Within PET-OMat-S (machine-learned potential), tetragonal ordered Hf0.25Zr0.75O2 [P-4m2] (+1.5% biaxial strain in the (100) plane) is found to have an energy relative to the unstrained cell of 3.943 meV/atom and a mean in-plane stress, positive in tension of 3.505 GPa.